Calculated properties

According to DFT-r2SCAN, PtAgCu intermetallic (I4mm) (on the lattice of AuAgCu) has an electronic DOS in a window of about ±0.2 eV centered on the Fermi energy of 0.360 states/eV per atom, a mean Fermi speed of 8.476 10⁵ m/s, an orientationally averaged unscreened plasma frequency of 6.745 eV, a ħω_p,ab of 7.085 eV, a Drude plasma frequency for light polarized along c of 6.005 eV and a (ρλ)_avg over directions of 9.467 10⁻¹⁶ Ω m².

According to DFT-r2SCAN, RbO (Cmce) has an E<sub>f</sub> of -1.13 eV atom⁻¹. Measurements on Rb2O2 (Immm) find a formation enthalpy of -472 kJ/mol (298 K).

According to DFT-PBEsol, Cs2CaCdP2 (P-4m2) has a lowest zone-center optical phonon frequency (negative if imaginary) of 55.27 cm^-1.

At the DFT-PBEsol level, Ta<sub>2</sub>MoLi intermetallic (P4/mmm) shows a lowest zone-center optical phonon frequency (negative if imaginary) of 85.48 cm^-1, a basal-plane resistivity due to electron-phonon scattering at 300 K of 20.43 μΩ-cm, a phonon contribution to the c-axis resistivity at 300 K of 25.56 μΩ-cm, a λ<sub>e</sub>-ph of 0.710 and an electron mean free path λ (300 K) of 4.782 nm.

According to DFT (LDA), CdLaPt2Al2 (P-3m1) has a calculated VBM–CBM gap of 0.00 eV.

According to DFT-r2SCAN, TaSiAs (P4/nmm) has an E<sub>f</sub> of -0.55 eV atom⁻¹.

According to DFT-r2SCAN, Mg<sub>2</sub>Si<sub>2</sub>P<sub>3</sub>Sb (C2) has a ⟨d<sub>NN</sub>⟩ (Mg site, 4-fold coordination) of 2.619 angstrom.

At the DFT-HSE06 level, the rubidium lithium zinc selenide RbLiZnSe<sub>2</sub> (I-4m2) shows a calculated VBM–CBM gap of 2.94 eV.

At the SCAN level, MgPd2Sn (Fm-3m) shows an electronic DOS in a window of about ±0.2 eV centered on the Fermi energy of 0.338 states/eV per atom and a mean Fermi speed of 10.15 10⁵ m/s.

According to WC, Pt<sub>2</sub>CdGa intermetallic (P4/mmm) has an atomic volume of 15.7 A^3/atom.

At the DFT-r2SCAN level, the manganese zinc telluride MnZn<sub>3</sub>Te<sub>4</sub> (P-42m) (+1.6% biaxial strain in the (110) plane) shows a net magnetic moment μ of 0.00 μ_B/atom.

At the DFT-r2SCAN level, the cadmium mercury telluride Cd<sub>3</sub>HgTe<sub>4</sub> (Pm) shows an E<sub>f</sub> of -0.47 eV atom⁻¹.

According to DFT-PBEsol, Y3Au2Ga (P4/mmm) (+1.5% uniaxial strain along [100], other dimensions held) (remark: without LO-TO splitting) has an ω<sub>max</sub>(Γ) of 165 cm^-1.

At the DFT-PBEsol level, the calcium tin fluoride Ca<sub>2</sub>SnF<sub>8</sub> (C2/m) shows a K<sub>0</sub> of 64 GPa.

According to DFT-r2SCAN, Ba2ZrTiN4 (P4mm) (remark: doubtful: two programs disagree under PBEsol) has a mean electronic dielectric constant ε<sub>∞</sub> of 7.165 and a directionally averaged long-wavelength refractive index of 2.677.

According to DFT-PBEsol, the cesium zinc fluoride Cs<sub>2</sub>ZnF<sub>5</sub> (P4/mmm) (+2% biaxial strain in the (001) plane) has an E<sub>strained</sub> − E<sub>unstrained</sub> of 1.611 meV atom⁻¹ and a mean in-plane stress σ<sub>∥</sub> (positive = tensile) of 0.587 GPa.